| crystal | case | theory | remark | quadrupole coupling C_Q of ¹⁷O [MHz] |
|---|---|---|---|---|
| low-density a-InGaZnO4 model with ρ = 5.24 g·cm⁻³ | O atom (bonded to 1 In, 1 Ga and 2 Zn; 2.82 Å from the defect) at an O vacancy (charge 0; the missing O was bonded to 1 In, 1 Ga and 1 Zn; nearest metals Ga at 1.5 Å, In at 1.9 Å, Zn at 3.0 Å, Zn at 3.4 Å and Zn at 3.7 Å) | LAK on r²SCAN geometries | such values missed their lab check; a learned potential made the glass | 0.86 |